Computed values

When trigonal Cl6 In1 Ni1 Tl1 (P312) is calculated with r2SCAN+U+rVV10, the electrons per atom (filled shells, Tl 6s) is 2.0, the band centre from the valence band top (filled shells, Tl 6s) is -2.77 eV, the electrons per atom (filled shells, Tl 6p) is 0.7, the electrons per atom (filled shells, Ni 3d) is 8.3, the band centre from the valence band top (filled shells, Ni 3d) is -3.32 eV and the electrons per atom (filled shells, In 5s) is 0.8.